Computed values

- Zr solute atom at the [001] symmetric tilt Σ5 (310) grain boundary in face-centred cubic Cu, one solute atom per 0.81 nm²: DFT (r2SCAN) (remark: not checked against measurements) free-surface segregation energy from a substitutional site in bulk Cu (negative if bound) (solute at its most stable site on either fracture surface) -0.59 eV